First-principles data

ordered Ta0.5Nb0.5As0.5Sb0.5 (Imm2, No. 44) by optPBE-vdW -> V/N 19.9 A^3/atom
Ca3Mg (P6_3/mmc, No. 194) by MEAM (force field) -> V/N 36.5 A^3/atom
LaPt2Zn2 (Fmmm, No. 69) by optPBE-vdW -> V/N 20.1 A^3/atom
AgC2Hf4S (P-6m2, No. 187) by MACE-MPA-0 (machine-learned potential) -> V/N 16.0 A^3/atom
O8Pd4Sr (R-3m, No. 166) by MACE-MPA-0 (machine-learned potential) -> V/N 15.6 A^3/atom
TlMgInCl6 (P312) by optB88-vdW -> V/N 28.4 A^3/atom
CdMg2S2Se4Zn3 (P1, No. 1), under biaxial strain of -3% in the (100) plane by HSE -> V/N 23.0 A^3/atom
Ti3VSi4 (Pmmm) by r²SCAN -> V/N 14.0 A^3/atom
MgPd2SrZn (I-4m2, No. 119) by r²SCAN -> V/N 20.8 A^3/atom
Ag4Sr (I4/mmm, No. 139) by GGA-PBEsol -> V/N 21.4 A^3/atom
Ag2Ga2S3Te (C2), -3% biaxial strain in the (001) plane by GGA-PBEsol -> V/N 22.3 A^3/atom
ordered Sc0.5In0.5Zr2N3 (C2/m, No. 12) by r²SCAN -> V/N 12.1 A^3/atom